DFT results

Formula	Symmetry	Functional	Result
Sr2ZrIrO6	P21/c	HSE06	calculated band gap E_g 1.07 eV
NaAc2TaS6	R-3	r²SCAN+rVV10	electron density-of-states effective mass 2.7 mₑ; N_c at room temperature 1.1e+20 cm^-3; energy separation to the next conduction band 0.21 eV; hole effective mass m_h* 0.55 mₑ; hole density-of-states effective mass 0.55 mₑ; effective density of states for holes at room temperature 1e+19 cm^-3
CsHfON	Pca21	HSE06	calculated E_g^dir 4.34 eV; calculated band-gap energy (incl. SOC) 4.34 eV; calculated minimum direct band gap with spin-orbit coupling 4.34 eV
Ti8CN4	R-3m	r2SCAN	N(E_F) 0.53 per eV per atom
Ti5Co6Zn	Immm	r2SCAN	titanium 3d density of states at the Fermi energy per eV per titanium atom 0.43; cobalt 3d density of states at the Fermi energy per eV per cobalt atom 0.14; zinc 3d density of states at the Fermi energy per eV per zinc atom 0.006
LiAsTe2	Cc	r²SCAN+rVV10	zz component of the Li electric-field-gradient tensor in its principal axis system 0.065 ×10²¹ V/m²; quadrupole asymmetry parameter for lithium 0.25; Li quadrupolar coupling magnitude 0.063 MHz; position of the highest-frequency peak in the lithium NQR spectrum 0.032 MHz; zz component of the As electric-field-gradient tensor in its principal axis system -11.7 ×10²¹ V/m²; quadrupole asymmetry parameter for arsenic 0.36
Rh2PdIn3	P-3m1	r2SCAN	ratio of absorption cross-section to particle volume for a small sphere suspended in water at wavelengths of 400 to 700 nm 23 μm²/μm³; ratio of absorption cross-section to particle volume for a small sphere suspended in water at wavelengths of 700 to 1350 nm 9.1 μm²/μm³
La2Au4GaSn3	P-4m2	r2SCAN	bare plasma frequency ω_pl 4.71 eV; rms band velocity at the Fermi level 7.39 ×10⁵ m/s; ρλ 17.3 ×10⁻¹⁶ Ω m²; minimum plasma frequency 3.82 eV; largest principal plasma frequency 5.10 eV; resistivity × MFP along the best axis 14.8 ×10⁻¹⁶ Ω m²